Pt2Ni(001) slab in I4/mmm, No. 139, 11.0 Å thick; DFT-r2SCAN; work function φ 5.51 eV
InSbTe2, arsenic on the tellurium site (AsTe) (5-fold site) in a sheet, 1-in-16 replacement; DFT-HSE06; work function φ 4.00 eV
Ir2Rh, (001)-oriented slab, thickness t ≈ 11 Å; rev-vdW-DF2; work function φ 5.64 eV
iron tetraboride(10-10) slab in P63/mmc, No. 194, 7.4 Å thick; DFT-HSE06 (remark: doubtful); work function φ 4.96 eV
Cu7GaSi2(100) slab in I4/mmm, No. 139, 7.9 Å thick; r2SCAN+SOC; work function φ 4.73 eV
LaCuIrGe2(100) slab in I-4m2, No. 119, 6.3 Å thick; DFT-PBEsol; work function φ 3.64 eV
PdAuAgIn(100) slab in I-4m2, No. 119, 6.2 Å thick; optPBE-vdW; work function φ 4.62 eV
Hf2Co2Zn, (010) film, about 10 Å thick (on the ordered crystal's own axes); DFT-PBEsol; work function φ 4.25 eV
VCo4Al5 in P4/mmm, (110) surface, 7.9 Å film; DFT-PBEsol; work function φ 4.79 eV
BaAg2Sb2(110) slab in P4/nmm, No. 129, 7.2 Å thick; r2SCAN+SOC; work function φ 4.07 eV
Sc2CoSi2(100) slab in P4/mbm, No. 127, 12.2 Å thick; DFT-HSE06; work function φ 3.53 eV
TiZrTaSe6 in R3, sheet, 2 layers; HSE06+D3(BJ); work function φ 5.07 eV
ScTiN in Pnma, (100) surface, 8.0 Å film; r2SCAN+D3(BJ) (remark: doubtful: the cells may differ in a second way, such as a distortion that only some of them made, so their differences needn't come from the stated change); work function φ 3.22 eV
Mn2Ga2Ge in P-3m1, (10-10) surface, 3.5 Å film; DFT-PBEsol; work function φ 4.42 eV
La5Ir2Zn5(100) slab in C2/m, No. 12, 5.7 Å thick; HSE12s; work function φ 2.62 eV
RuInO4, (001) film, about 8 Å thick (on the ordered crystal's own axes), with Se for the outermost O; DFT-r2SCAN; work function φ 5.52 eV